formula & case & theory & remark & H$_{rel}$ (298 K, separated reactants as zero) [kJ/mol] \\
\hline
the reactant complex of the gas-phase protolysis Si(CH3)(OH)3 + H2O → Si(OH)4 + CH4 & singlet & PBE0-D3(BJ)//ωB97X-D3(BJ) & not checked against measurements & -32.3 \\
the reactant complex of the gas-phase protolysis Si(OCH3)2(OH)2 + H2O → Si(OCH3)(OH)3 + CH3OH & singlet & PW6B95-D3(BJ)//ωB97X-D3(BJ) & not checked against measurements & -28.2 \\
intermediate of the gas-phase ligand exchange Ti(N(CH3)2)4 + SiH2Cl2 → TiH(N(CH3)2)3 + SiHCl2N(CH3)2 & singlet spin state, old bonds retained alongside the new & r2SCAN-D4//ωB97X-D3(BJ) & not checked against measurements & -10.9 \\
the product complex of the gas-phase abstraction Co(tmeda)Cl2 + OH → Co(CH3N(CH2)CH2CH2N(CH3)CH3)Cl2 + H2O & triplet; tmeda: tetramethylethylenediamine & ωB97M-V//ωB97X-D3(BJ) & not checked against measurements; spin-contaminated & -174.7 \\